{"formula": "nitrogen substituting for oxygen in amorphous InGaZnO4 with a low density of 5.24 g/cm³", "case": "O site originally coordinated by two Ga at 1.82 and 1.89 Å and one Zn at 2.03 Å", "xc": "HSE06 (relaxed in HSE06)", "remark": "a learned potential made the glass; not checked against measurements, and a related check on crystals missed; one site in one model", "effective U of the defect [eV]": 0.65}